Simulation summary

## HF-covered GaN(10-10) (9.1 HF/nm², initially bare), in-plane supercell area: 0.99 nm2
r2SCAN+rVV10 results
remark: a rebuilt layer, which a real surface needn't reach
mean net atomic charge (Bader) before modification, surface Ga that gains 1 added F neighbors: 1.60 e
post-modification mean Bader charge of surface Ga bound to 1 added F: 1.79 e
average initial length of the Ga–N back bonds left unbroken by the modification, for surface Ga atoms that bond to 1 added F: 1.895 Å
mean Ga–N back-bond length after modification, intact back bonds of surface Ga bonded to 1 added F: 1.924 Å

## O-covered Cu(100) at a coverage of 3.9 O atoms/nm², starting from the clean surface, in-plane supercell area: 1.01 nm2
r2SCAN+rVV10 results
mean net atomic charge (Bader) before modification, surface Cu that gains 1 added O neighbors: -0.02 e
post-modification mean Bader charge of surface Cu bound to 1 added O: 0.25 e
dbb(Cu–Cu), mean over intact back bonds, before modification, surface Cu bonded to 1 added O: 2.499 Å
mean Cu–Cu back-bond length after modification, intact back bonds of surface Cu bonded to 1 added O: 2.521 Å

## bare NiAl(110) following fluorine adsorption, 17.3 × 10¹⁴ cm⁻² F added, in-plane supercell area: 0.92 nm2
r2SCAN+rVV10 results
remark: a rebuilt layer, which a real surface needn't reach
mean net atomic charge (Bader) before modification, surface Al that gains 1 added F neighbors: 1.51 e
post-modification mean Bader charge of surface Al bound to 1 added F: 2.05 e
average initial length of the Al–Ni back bonds left unbroken by the modification, for surface Al atoms that bond to 1 added F: 2.508 Å
mean Al–Ni back-bond length after modification, intact back bonds of surface Al bonded to 1 added F: 2.483 Å

## initially clean (10-10) facet of wurtzite-phase ZnO with HF adsorbed to an areal density of 8.9 × 10¹⁴ cm⁻², in-plane supercell area: 1.34 nm2
r2SCAN+rVV10 results
remark: a rebuilt layer, which a real surface needn't reach
average Bader atomic charge before the modification, for lifted surface Zn bonded to 3 of the added F: 1.24 e
post-modification mean Bader charge, lifted surface Zn bonded to 3 added F: 1.43 e